DFT results

Q: What does r²SCAN with HSE06 band edges give for VRh3 on top of ZnO(10-10) (remark: this method failed its lab check)?
A: The φBn is -0.04 eV and the φBp is 2.54 eV.

Q: What does r2SCAN meta-GGA give for a largely disordered Cr3Tl gate on Al2O3, with 7 interfacial O atoms per nm² (remark: a learned potential made the glass)?
A: The vacuum work function of the separated metal slab is 4.209 eV.

Q: What does r²SCAN+rVV10 give for Co2MnSi(110) on top of K2Se(110) (remark: this method failed a lab check: work of separation)?
A: The ideal work of separation (W_sep) is 0.90 J/m².

Task: estimate the r²SCAN+rVV10 result for Nb(110) in contact with Sr-terminated SrZrO3(010) (remark: this method failed a lab check: a work of adhesion's change between two substrates).
Answer: separation work 1.30 J/m², work of adhesion Wad (at most 2γ_metal) 1.30 J/m² and Young–Dupré contact angle 118 degrees